Calculated properties

r2SCAN meta-GGA run on crystalline PdRu/a-Al2O3 stack, with 4.5 interfacial O atoms per nm² (remark: a learned potential made the glass) finished: workfunction of the detached gate metal = 5.911 eV, unrelaxed work of adhesion = 1.730 J/m2
r2SCAN+rVV10 with HSE06 band edges run on NbRu(101)/Mg3P2(110) interface (remark: this method failed a lab check: a barrier's change between two metals on one substrate) finished: n-SBH = 0.11 eV, p-SBH = 2.12 eV
r2SCAN+rVV10 run on LaYO3(110) covered by TaN(10-10) [P-62m] (remark: this method failed a lab check: work of separation) finished: interfacial work of separation = 2.85 J/m2
r2SCAN+rVV10 with HSE06 band edges run on Cu(100)/SrBi2Ta2O9(100) interface (remark: this method failed a lab check: a barrier's change between two metals on one substrate) finished: n-SBH = 0.73 eV, p-SBH = 3.00 eV
HSE06 + spin-orbit coupling run on ZnTe/GaSb heterojunction on a (110) GaSb substrate (remark: this method failed a lab check: barrier for electrons) finished: CBO (second layer relative to the first layer) = -0.578 eV [experiment: the interface of GaSb with ZnTe: conduction band offset 1.25 eV (ZnTe's edge is the higher, (110) face, crystalline ZnTe on GaSb(110), photoemission)]
r2SCAN with hybrid band edges run on amorphous Al0.5Sm0.5O1.09N0.27 on Si (remark: a learned potential made the glass; this method failed its lab check; 4f levels left out) finished: electron tunneling barrier = 1.303 eV, hole tunneling barrier = 2.246 eV
r2SCAN meta-GGA run on MgMn/a-Al2O3 stack (remark: a learned potential made the glass; this method failed a lab check: effective work function on HfO₂) finished: effective gate work function φm,eff = 3.355 eV
HSE06 hybrid DFT run on interfacial N-site As in the AlN/GaN(0001) heterostructure, 2.85×10¹⁴ cm⁻² finished: energy at the N site in bulk GaN relative to the main interface site = 0.00 eV, impurity energy on the N sublattice in the fourth atomic plane of GaN, referenced to the principal interfacial site = 0.00 eV, energy for N-site substitution in the second GaN atomic layer with respect to the main interfacial site = 0.00 eV, energy at the N site in bulk AlN relative to the main interface site = 1.44 eV